r²SCAN molecular dynamics run on cubic BN in No. 216, nitrogen recoil atom, E_PKA = 97.2 eV, single run, coordination 4 B, 184-atom box, 0 K, recoil angle ≈3° to [1̄1̄1̄] and 3° to a PKA-to-neighbor bond vector, impact parameter b = 0.1 Å for B 1.6 Å ahead finished: t(E_pot,max) = 41.4 fs, recoil atom displacement at peak potential energy = 0.63 Å, shortest B-B interatomic distance in the supercell during the trajectory = 1.31 Å, minimum B–N distance reached in the cell = 0.74 Å, shortest N-N interatomic distance in the supercell during the trajectory = 1.04 Å
r²SCAN molecular dynamics run on InGaZnO4, recoiling O atom, layered, Ga/Zn-ordered structure, axes b < a < c, bonded to 2 Ga and 2 Zn, 182-atom cell at 0 K, kicked about 3° off [010], 33° from pointing at a bonded neighbour, on a line that passes 0.2 Å from the O atom 3.3 Å ahead, one trajectory after a recoil of 17.2 eV (remark: may be off, as a trajectory didn't conserve energy well) finished: t(E_pot,max) = 115.0 fs, recoil atom displacement at peak potential energy = 3.16 Å, shortest Ga-Ga interatomic distance in the supercell during the trajectory = 2.90 Å, minimum Ga–In distance reached in the cell = 3.26 Å, minimum Ga–O distance reached in the cell = 1.69 Å, minimum Ga–Zn distance reached in the cell = 2.42 Å
r²SCAN molecular dynamics run on InGaAs₂, gallium recoil atom, single 13.1 eV PKA trajectory in CuAu-ordered zinc blende, 144-atom cell, T = 0 K, struck atom bonded to 4 As, kicked about 3° off [111] and 5° from the nearest bond, line passing 0.2 Å from the As atom 2.5 Å ahead finished: t(E_pot,max) = 189.4 fs, recoil atom displacement at peak potential energy = 0.54 Å, shortest As-As interatomic distance in the supercell during the trajectory = 2.13 Å, minimum As–Ga distance reached in the cell = 1.69 Å, minimum As–In distance reached in the cell = 2.43 Å, shortest Ga-Ga interatomic distance in the supercell during the trajectory = 2.18 Å
r²SCAN molecular dynamics run on cubic AlAs in No. 216, arsenic recoil atom, E_recoil = 17.2 eV, single run, T = 0 K, N = 144 atoms, CN = 4 (Al), PKA direction [0.75 0.4 1], 54° off the PKA→Al bond vector, impact parameter b = 1.4 Å to As 3.8 Å ahead finished: t(E_pot,max) = 149.0 fs, recoil atom displacement at peak potential energy = 4.91 Å, shortest Al-Al interatomic distance in the supercell during the trajectory = 2.46 Å, minimum Al–As distance reached in the cell = 2.11 Å, shortest As-As interatomic distance in the supercell during the trajectory = 2.10 Å